Simulation summary

InPt2Zn (space group Cmcm)
functional: r2SCAN+D3(BJ)+SOC
average volume per atom: 15.7 Å³/atom

Ga2InSb3 (space group Pmm2)
functional: hybrid DFT (HSE06)
calculated direct gap E_g,dir: 0.450 eV

Ni2PtCoFe2 (space group P4mm), (110) in-plane biaxial strain of -2.4%, no out-of-plane cell relaxation
functional: HISS
remark: doubtful: it relaxed to a cell whose proportions differ from the given one's by over 8%
density of electronic states g(E) within roughly 0.2 eV on either side of the Fermi level: 0.298 states/eV per atom
spin polarization near E_F: -33.48 %
highest spin magnetic moment among all atomic sites: 3.464 μB
E_strained − E_unstrained: -6.180 meV atom⁻¹
mean in-plane normal stress in the tension-positive convention: -7.005 GPa

IrTiSi (space group P-62m)
functional: DFT-PBEsol
calculated electronic band gap: 0.00 eV

MgRuZn (space group Imma)
functional: hybrid DFT (HSE06)
remark: doubtful: it includes the strain energy of another functional's geometry
formation energy from the elements: -0.15 eV per atom

AlGaN2 (space group P-4m2), +0.8% (001) biaxial strain
functional: DFT-PBEsol
calculated direct gap E_g,dir: 2.686 eV

Mg4TeSe3 (space group P63mc)
functional: PET-OMat-S (machine-learned potential)
formation energy from the elements: -1.15 eV per atom

AgPdRhTa (space group Pmmm)
functional: DFT (r2SCAN)
calculated electronic band gap: 0.00 eV